Calculated properties

MoIr in P4/mmm, tetragonal, (110) slab, thickness t = 3.9 Å by r²SCAN+SOC → surface energy 3.16 J/m2
MnRhCoGa in F-43m, cubic, (110) slab, thickness t = 4.1 Å by HSE (remark: doubtful: it includes the strain energy of another functional's geometry) → surface energy 1.68 J/m2
La3Pt3P2 in Cmcm, orthorhombic, (110) slab, thickness t = 7.8 Å by rev-vdW-DF2 (remark: doubtful: it includes the strain energy of another functional's geometry) → surface energy 1.51 J/m2
B2PSb in R3m, rhombohedral, (11-20) slab, thickness t = 8.6 Å by vdW-DF-cx (remark: doubtful: it includes the strain energy of another functional's geometry) → surface energy 1.40 J/m2
La3Ag4Sn2Ge2 in C2/m, monoclinic, (110) slab, thickness t = 6.5 Å by HSE (remark: doubtful: it includes the strain energy of another functional's geometry) → surface energy 1.06 J/m2
UAsS in P4/nmm, tetragonal, (100) slab, thickness t = 7.6 Å by DFT-LDA (remark: doubtful: it includes the strain energy of another functional's geometry) → surface energy 1.48 J/m2
TiVMo2N4 in P-6m2, (11-20) surface, 7.0 Å film by GGA-PBEsol → surface energy 2.99 J/m2
TaMo2Si6 in C2/m, monoclinic, (100) slab, thickness t = 5.9 Å by r²SCAN → surface energy 2.34 J/m2
CoPt3Ni2 in C2/m, (100) surface, 19.4 Å film by PBEsol+SOC (remark: doubtful: it includes the strain energy of another functional's geometry) → surface energy 1.95 J/m2
SrNi4P2 in Cmmm, orthorhombic, (110) slab, thickness t = 14.9 Å by WC (remark: doubtful: it includes the strain energy of another functional's geometry) → surface energy 1.61 J/m2
D03 Ta3W, (110) slab, thickness t = 6.9 Å by EAM (force field) → surface energy 2.12 J/m2
elemental ruthenium in R-3m, rhombohedral, (11-20) slab, thickness t = 6.7 Å by r²SCAN → surface energy 3.40 J/m2